Calculated properties

compound	space group	system	method	frequency of the lowest Γ-point optical mode (negative values denote imaginary frequencies) [cm^-1]	⟨ε∞⟩	static refractive index n(0) averaged over directions	linear birefringence (e-ray index minus o-ray index)
Cd2Sc3InO8	R-3m	-2.4% biaxial strain in the (0001) plane	r2SCAN	105.9	4.196	2.048	0.049